r2SCAN+rVV10 with HSE06 band edges predicts that L12 ScRh3(110) deposited on cubic gallium phosphide (110) (remark: this method failed a lab check: a barrier's change between two metals on one substrate) has an n-type SBH of 1.31 eV and a p-type SBH of 0.905 eV. r2SCAN+rVV10 with HSE06 band edges gives cubic gallium phosphide (110) grown on tetragonal bismuth oxyfluoride (001) a ΔEv (film relative to the substrate) of 3.11 eV and a ΔEc (film relative to the substrate) of 1.12 eV. r2SCAN+rVV10 predicts that a cubic sodium sulfide (111)/monoclinic lanthanum niobate (22-1) junction has a work of interfacial separation of 0.573 J/m², a shortest interatomic distance across the interface of 2.15 Å and an interface dipole (ID) of -1.01 eV. r2SCAN+rVV10 gives P4/mmm TaRu(110) on P63/mmc WSe2(0001) (remark: this method failed a lab check: work of separation) a work of interfacial separation of 1.11 J/m². r2SCAN+rVV10 gives a cubic erbium antimonide (100)/orthorhombic tetraindium triselenide (010) junction (remark: this method failed a lab check: work of separation) a work of interfacial separation of 0.337 J/m². r2SCAN with HSE06 band edges gives the magnesium/cadmium selenide (000-1) interface (remark: this method failed a lab check: a barrier's change between two contacts on one III–V crystal; this method failed a lab check: a barrier's change between two nitrides or other such compounds on Si or Ge) an n-type SBH of -0.230 eV and a p-type SBH of 1.65 eV. r2SCAN predicts that hexagonal YGa2 (space group P6/mmm) has a bulk modulus of 82 GPa. a dielectric-dependent hybrid with spin–orbit coupling predicts that the β-In0.25Al0.75GaO3/β-Ga0.5Al1.5O3 heterojunction on a (010) β-AlGaO3 substrate has a ΔEc (second layer relative to the first layer) of 1.05 eV, a calculated band gap of the first layer of 5.66 eV and a calculated band gap of the second layer of 6.93 eV. HSE06 with spin–orbit coupling predicts that the Al0.125In0.875As/In0.3125Al0.1875Ga0.5Sb heterojunction on a (001) Al0.125In0.875As substrate has a ΔEc (second layer relative to the first layer) of 0.899 eV, a ΔEv (first layer relative to the second layer) of -0.758 eV, a calculated band gap of the first layer of 0.567 eV and a calculated band gap of the second layer of 0.708 eV. r2SCAN+rVV10 with HSE06 band edges predicts that hexagonal pentatitanium trisilicide (10-10) deposited on zinc-blende aluminum antimonide (110) (remark: this method failed a lab check: a barrier's change between two metals on one substrate) has an n-type SBH of 1.10 eV and a p-type SBH of 0.453 eV. r2SCAN+rVV10 predicts that a rock-salt neodymium nitride (100)/cubic lanthanum nitride (100) junction has a work of interfacial separation of 1.90 J/m², a shortest interatomic distance across the interface of 2.57 Å and an interface dipole (ID) of 0.373 eV. r2SCAN+rVV10 with HSE06 band edges predicts that fcc platinum(100) deposited on pyrite-type ruthenium diselenide (100) (remark: this method failed a lab check: a barrier's change between two metals on one substrate) has an n-type SBH of 0.0196 eV and a p-type SBH of 1.21 eV.